First-principles data

PBE run on Ta2Ga3 [P4/m], In substituting for Ga (next to 4 Ga and 8 Ta), 1 in 18 finished: a-axis length = 6.363 Å, unit-cell parameter c = 4.142 Å, mean distance between the dopant and its 12 nearest neighbours = 2.938 Å, relative change in mean atomic volume = 1.202 %
PBE run on (10-10)-oriented TiNbRu4Al2 surface [R-3m], thickness t = 5.0 Å finished: E_surf = 2.7 J/m2